Within band alignment in G0W0 (on r2SCAN's bands), the (010) surface of Tb(SeO3)Br (space group Pnma) (remark: 4f levels left out) is found to have a G0W0 ionization potential of the most stable surface of 9.02 eV and a depth of the G0W0 conduction band minimum below the vacuum level at the most stable surface of 2.12 eV. Within G₀W₀@r2SCAN, with the vacuum from r2SCAN, the (100) surface of ScGaO3 (space group C2/m) is found to have a G0W0 ionization potential of the most stable surface of 8.01 eV and a depth of the G0W0 conduction band minimum below the vacuum level at the most stable surface of 1.96 eV. Within band alignment in G0W0 (on r2SCAN's bands), the (101) surface of o-MgB12C2 (remark: about 0.6 eV less on a face of like energy) is found to have a G0W0 ionization potential of the most stable surface of 6.77 eV and a depth of the G0W0 conduction band minimum below the vacuum level at the most stable surface of 3.60 eV. Within band alignment in G0W0 (on r2SCAN's bands), the (010) surface of SrCa(CO3)2 (space group Pmc21) (remark: a learned potential puts a cut that couldn't be used 0.13 J/m² lower) is found to have a G0W0 ionization potential of the most stable surface of 8.40 eV and a depth of the G0W0 conduction band minimum below the vacuum level at the most stable surface of 0.02 eV. Within band alignment in G0W0 (on r2SCAN's bands), the (01-12) surface of Cs2NaGaF6 (space group R-3m) is found to have a G0W0 ionization potential of the most stable surface of 9.79 eV and a depth of the G0W0 conduction band minimum below the vacuum level at the most stable surface of -1.31 eV. The (100) surface of LuAP (LuAlO3) was studied in band alignment in G0W0 (on r2SCAN's bands) (remark: about 0.6 eV less on a face of like energy), where its G0W0 ionization potential of the most stable surface equals 8.68 eV and its E_vac − E_CBM (G_0W_0) equals -0.16 eV. Within band alignment in G0W0 (on r2SCAN's bands), the (10-12) surface of Ca3(BO3)As (space group P63/mmc) is found to have a G0W0 ionization potential of the most stable surface of 4.08 eV and an E_vac − E_CBM (G_0W_0) of 0.37 eV. Within band alignment in G0W0 (on r2SCAN's bands), the (110) surface of MgCd3S4 (space group P-43m) is found to have a G0W0 ionization potential of the most stable surface of 7.52 eV and an E_vac − E_CBM (G_0W_0) of 4.40 eV. The (001) surface of Ba3Sc2O6 (space group I4/mmm) was studied in band alignment in G0W0 (on r2SCAN's bands), where its G0W0 ionization potential of the most stable surface equals 5.18 eV. Within band alignment in G0W0 (on r2SCAN's bands), the (10-12) surface of Ba3(BO3)As (space group P63/mmc) (remark: about 0.8 eV more on a face of like energy) is found to have a G0W0 ionization potential of the most stable surface of 3.03 eV and an E_vac − E_CBM (G_0W_0) of 0.11 eV. The (100) surface of BaSr3Zr4O12 (space group I4mm) was studied in band alignment in G0W0 (on r2SCAN's bands) (remark: from the mean of two faces 1.4 eV apart; the crystal distorts in a learned potential), where its G0W0 ionization potential of the most stable surface equals 6.04 eV and its E_vac − E_CBM (G_0W_0) equals 0.68 eV. The (110) surface of Nd3AlSe6 (space group Cmc21) was studied in band alignment in G0W0 (on r2SCAN's bands) (remark: 4f levels left out), where its G0W0 ionization potential of the most stable surface equals 6.67 eV and its E_vac − E_CBM (G_0W_0) equals 3.60 eV. The (100) surface of SmTmO3 (space group Pnma) was studied in band alignment in G0W0 (on r2SCAN's bands) (remark: about 0.4 eV more on a face of like energy; 4f levels left out), where its G0W0 ionization potential of the most stable surface equals 7.29 eV and its depth of the G0W0 conduction band minimum below the vacuum level at the most stable surface equals 0.22 eV. The (010) surface of SmNbO4 (space group C2/c) was studied in band alignment in G0W0 (on r2SCAN's bands) (remark: 4f levels left out), where its G0W0 ionization potential of the most stable surface equals 8.53 eV and its depth of the G0W0 conduction band minimum below the vacuum level at the most stable surface equals 2.79 eV. The (100) surface of TaOI2 (space group C2/m) was studied in band alignment in G0W0 (on r2SCAN's bands), where its G0W0 ionization potential of the most stable surface equals 5.91 eV and its E_vac − E_CBM (G_0W_0) equals 4.10 eV. Within band alignment in G0W0 (on r2SCAN's bands), the (010) surface of Na2Ca2(CO3)3 (space group Amm2) (remark: a learned potential puts a cut that couldn't be used 0.09 J/m² lower) is found to have a G0W0 ionization potential of the most stable surface of 7.64 eV and a depth of the G0W0 conduction band minimum below the vacuum level at the most stable surface of -0.57 eV. The (100) surface of HfTeSe4 (space group P2/m) was studied in band alignment in G0W0 (on r2SCAN's bands), where its G0W0 ionization potential of the most stable surface equals 6.26 eV and its E_vac − E_CBM (G_0W_0) equals 4.94 eV. The (010) surface of Ga(SH)S (space group Pca21) was studied in band alignment in G0W0 (on r2SCAN's bands), where its G0W0 ionization potential of the most stable surface equals 7.71 eV and its E_vac − E_CBM (G_0W_0) equals 3.56 eV. The (11-20) surface of hexagonal YInO3 (space group P63cm) was studied in band alignment in G0W0 (on r2SCAN's bands), where its G0W0 ionization potential of the most stable surface equals 7.20 eV. Within band alignment in G0W0 (on r2SCAN's bands), the (110) surface of chalcopyrite MgSnAs2 (space group I-42d) (remark: about 0.3 eV less on a face of like energy) is found to have a G0W0 ionization potential of the most stable surface of 5.97 eV and an E_vac − E_CBM (G_0W_0) of 4.48 eV. The (001) surface of LaSF (space group P4/nmm) was studied in band alignment in G0W0 (on r2SCAN's bands), where its G0W0 ionization potential of the most stable surface equals 7.46 eV and its E_vac − E_CBM (G_0W_0) equals 4.43 eV. Within band alignment in G0W0 (on r2SCAN's bands), the (100) surface of RaCa3Ti4O12 (space group I4mm) (remark: from the mean of two faces 2.6 eV apart; about 1.2 eV more on a face of like energy; a learned potential puts a cut that couldn't be used 0.12 J/m² lower) is found to have a G0W0 ionization potential of the most stable surface of 6.00 eV and an E_vac − E_CBM (G_0W_0) of 1.80 eV. Within band alignment in G0W0 (on r2SCAN's bands), the (10-10) surface of Rb2HfSi3O9 (space group P63/m) is found to have a G0W0 ionization potential of the most stable surface of 8.62 eV and a depth of the G0W0 conduction band minimum below the vacuum level at the most stable surface of 0.53 eV.